Simulation summary

At the optB88-vdW//rev-vdW-DF2 level, the reaction Hf(N(CH3)2)4(NH3)* → Hf(N(CH3)2)4(NH2)* + H* on Hf/N-terminated HfN(100) (remark: this method puts whole depositions too far uphill) shows a reaction energy (each species adsorbed separately) of -2.00 eV.
According to transition-state theory on r²SCAN+rVV10, the reaction Zr-O + NH3 → Zr-NH2 + H-O of one molecule with one Zr-O bond in ZrSiO4 glass (at one 2.24 Å bond picked as typical, with the attacked Zr bonded to 6 O, and the leaving O to 1 Si and 2 Zr at angles of 106° and 129° to the bond) (remark: not checked against measurements; a learned potential made the glass; other bonds change too; may be several orders of magnitude too high; the search is unsure in glasses with a metal; includes the molecule's move from another atom, where it may react more easily; the attacked bond doesn't fully break; no tunnelling or back reaction) has a log10 of the rate constant in s⁻¹ (once the molecule is beside the bond, 25 °C) of -47.3.
At the DFT-r2SCAN level, an O atom (bonded to 3 Ga; 2.46 Å from the defect) at interstitial H (charge -1; as H on metal; nearest metals Ga at 1.6 Å, Ga at 1.9 Å, Ga at 2.9 Å, Ga at 3.0 Å and Ga at 3.4 Å) in Ga2O3 in the amorphous phase (remark: not checked against measurements; a learned potential made the glass; usually not the lowest form at this charge; includes a lasting rearrangement of the glass; without the cell's charged background, about 0.2 eV higher per unit of positive charge; with the core hole its sign may differ) shows an initial-state O 1s binding-energy shift (relative to its element's mean in the defect-free film) of -0.04 eV and an initial-state O 1s binding-energy shift (relative to the same atom without the defect) of -0.12 eV.
At the harmonic transition-state theory on optB88-vdW//rev-vdW-DF2 level, the reaction Co(CH3CH(CH3)NCHCNCH(CH3)CH3)* → Co* + CH3CH(CH3)NCHCNCH(CH3)CH3* on Co/Si-terminated CoSi(100) precovered with 12.8 Si per nm² (1.56 nm² cell) (remark: the same calculation in rev-vdW-DF2 missed its lab check on clean surfaces' barriers; the surface itself rearranges; the path may rise further; only an estimate, as no saddle converged) shows a log10 of the forward rate constant in s⁻¹ (200 °C) of -0.6, a log10 of the forward rate constant in s⁻¹ (300 °C) of 1.6 and a log10 of the forward rate constant in s⁻¹ (400 °C) of 3.1.